Simulation summary

| Formula | Symmetry | Theory | Result |
|---|---|---|---|
| BaBi2Te4 | Pnma | hybrid DFT (HSE06) | calculated least direct gap 1.42 eV; calculated band gap with spin-orbit coupling 0.43 eV |
| RbSr2NCl2 | #164 | DD-RSH-CAM with spin-orbit coupling | calculated band gap 3.33 eV |